First-principles data

HSE06+D3(BJ)//r²SCAN+rVV10 gives ZnO(10-10)-supported Fe_4 (clean surface, wurtzite phase) (lowest form found, unreacted with the surface) (remark: the same calculation in r2SCAN+rVV10 missed its lab check; the program warned about an electronic state; the flat form isn't level) an island binding energy per atom with respect to well-separated adatoms (> 0 if bound) of 0.24 eV and an average binding energy per atom of the supported cluster, free-atom reference (positive = bound) of 2.50 eV.
transition-state theory on ωB97M-V//r²SCAN+rVV10 gives the reaction N-HfCl3* + N2H4 → N-HfCl2(NHNH2)* + HCl (co-reactant's ligand exchange; following N-H* + HfCl4 → N-HfCl3* + HCl; the grafted Hf is bonded to one N and three NH2 of the surface) on β-Si3N4(0001) with 6.0 NH2 and 6.0 NH per nm² (1.50 nm² cell) (remark: r2SCAN+rVV10 missed its lab check on barriers; a higher saddle may lie on the way; the products lie above the transition state; this method's largest rise lies between other states) a decadic logarithm of the kinetic constant in 1/s for an intermediate crossing the barrier at 100 °C of -5.0 and a decadic logarithm of the kinetic constant in 1/s for an intermediate crossing the barrier at 200 °C of -1.3.
r2SCAN meta-GGA gives Au diffusing by the vacancy mechanism in HfC (space group Fm-3m, #225) (on C's site, paired with a vacancy of C, rich limits set by the pure elements or spontaneous vacancies, ignoring other compounds) (remark: this method missed its lab check; diffusion in real samples may be far faster) a Hf-rich activation energy for diffusion via equilibrium vacancies of 3.90 eV and a C-rich activation energy for diffusion via equilibrium vacancies of 5.35 eV.
PBEsol on r²SCAN+rVV10 geometries predicts that Sc in place of Ga at the 180° domain wall on (11-20) in wurtzite GaN (the armchair inversion boundary, charge 0, one defect per 114 Å² of wall) (remark: not checked against measurements) has a binding energy of the defect to the domain wall, positive for attraction of 0.124 eV and a magnitude of the defect energy difference between the two domains of 0.000 eV.
optB88-vdW//rev-vdW-DF2 predicts that the dissociation of adsorbed CH3CH2I into adsorbed C2H5 and I on Cl-precovered Ir(111) (7.8 Cl atoms per nm²) (1.03 nm² cell) (remark: not checked against measurements; the layer rearranges into a higher form than its reference, and a lower one may exist; the search may have missed a lower arrangement of the layer) has a ΔrE for separately adsorbed species of -0.18 eV.
r²SCAN ΔSCF gives Cu on Ga's site next to a vacancy of As in zinc-blende GaAs (space group F-43m) (charge +1, atom: As with 1 Cu at 2.30 Å and 3 Ga at 2.41 to 2.44 Å, 2.3 Å from the defect) (remark: such values missed their lab check; one k-point can split like atoms by about 0.3 eV) a ΔEB(As 3d) relative to the perfect crystal of -0.29 eV, an As 3d BE shift due to initial-state effects, relative to the perfect lattice of -0.31 eV and a final-state relaxation contribution to the As 3d BE shift from the perfect-lattice value of 0.02 eV.
HSE06 hybrid DFT gives Ru on the Ti site (RuTi) in tetragonal TiSrO3 (space group I4/mcm, #140) (charge +1, spin 3/2, about C1 symmetry, nucleus: O with 1 Ru at 1.91 Å, 1 Ti at 2.06 Å and 2 Sr at 2.68 Å, 1.91 Å from the atom with the most spin) (remark: some of the distortion may be the host's own) a ¹⁷O HFC principal value Aii (lowest in magnitude) of 6.10 MHz, a ¹⁷O principal hyperfine coupling constant (middle by magnitude) of -8.45 MHz, a ¹⁷O A-tensor eigenvalue of largest magnitude of -8.86 MHz and a core spin-polarisation contribution to A_iso(¹⁷O) of 6.93 MHz.
PBEsol on rescaled r²SCAN geometries predicts that a pair of N atoms occupying interstitial sites in Rh (space group Fm-3m, #225) (108-site supercell, 4.66 Å apart, sharing no host neighbours, each N beside 6 Rh) (remark: not checked against measurements) has a binding energy Eb (positive values indicate an attractive interaction) of -0.021 eV.
HISS gives an Al–N defect pair (AlGe–NGe) in diamond-cubic Ge (net spin 0 μB at charge 0 and 1 μB at charge -1) (remark: one charge is never the lowest (negative U); the carrier changes its orbital on the way; from an extrapolated curve; such barriers missed their lab check, and real ones can be far lower) a classical electron-capture energy barrier from the crossing of the configuration-coordinate curves, initial charge 0 of 0.01 eV, an electron capture barrier from Marcus theory (initial charge state 0) of 0.01 eV and a Marcus barrier for valence-band hole capture by the -1 charge state of 0.00 eV.
PBEsol on rescaled r²SCAN geometries gives chlorine trapped by the nitrogen vacancy in NbN (space group P-6m2, #187) (Cl next to 6 Nb and 8 N) (remark: not checked against measurements; the small cell strains the interstitial, raising its energy) a binding energy of interstitial chlorine to the vacancy excluding ZPE (positive for attraction) of 8.17 eV and an Eb(Cl–vacancy) for interstitial Cl (positive = bound, incl. r²SCAN ZPE) of 8.17 eV.
PBE0-D3(BJ)/SMD//B3LYP-D4 predicts that the formation of CH4 and Si(OH)2(ONH2)(OSiH3) from Si(OH)2(CH3)(OSiH3) and NH2OH in aqueous solution (undissociated molecules at 1 mol/L in pure water, no explicit solvent) (remark: checked against only a few measurements) has a ΔG of reaction (25 °C) of -78.7 kJ/mol.
r²SCAN+rVV10 predicts that the reaction ZnEt2 → ZnEt* + Et* (dissociative adsorption) on clean monoclinic HfO2(-111) (1.31 nm² cell) has a highest occupied level of the slab relative to the vacuum level before the reaction of -6.86 eV, a vacuum-aligned lowest empty level of the slab before the surface reaction of -2.34 eV and an outward dipole change Δμ per cell (TS − initial surface) of 0.13 e Å.
rev-vdW-DF2 on r²SCAN+rVV10 geometries gives the reaction Si-O + H2 → Si-H + H-O of one molecule with one Si-O bond in Si44O66 model of amorphous SiOₓ with x = 1.5 (lowest found in a search over such bonds) (remark: barely checked against measurements; the glass is a bond-switching model; probably about 0.2 eV too low, to judge by coupled cluster on molecules) a barrier height ΔE‡ relative to the infinitely separated molecule and glass of 1.78 eV.
r2SCAN meta-GGA gives a single interstitial W atom in a-LaAlO3 (charge +4, mean over cells' lowest sites) (remark: this method missed its lab check; a learned potential made the glass) a nearest-neighbour distance from W of 1.86 Å.
DFT (PBEsol) predicts that a 6-atom Ni cluster on monolayer MoTe2 (unreacted with the surface) (remark: the same calculation in r2SCAN+rVV10 missed its lab check; an atom lies within the surface; rests on an intact structure that is metastable against reacting with the surface; the flat form isn't level) has a heaped or upright form energy, taken relative to the flat-lying form of -1.15 eV.
HISS predicts that a vacant oxygen site near the boundary between amorphous SiO2 and the (010) face of β-phase Ga2O3 (1.5 Å into the amorphous SiO2 from interface 1, at a site bonded to 2 Si) (remark: one site in one model; shallow levels aren't counted; includes a wider rearrangement of the stack) has a preferred charge state for Fermi level at VBM (β-Ga2O3) of 2 e and a stable charge with the Fermi level at the CBM of β-Ga2O3 of 0.00 e.